Computed values

DFT (PBEsol) gives the band of the Si-N stretch of NH2 bonded to Si (mixed with the motion of the slab's own bonds; 7 modes per cell) at the reacting site before the step N-H* + HfCl4 → N-HfCl3* + HCl on α-cristobalite SiO2(101) with 4.9 NH2 per nm² (1.6 nm² cell) (remark: one of several forms of this termination) a ⟨d⟩ of the stretching bonds of 1.717 Å.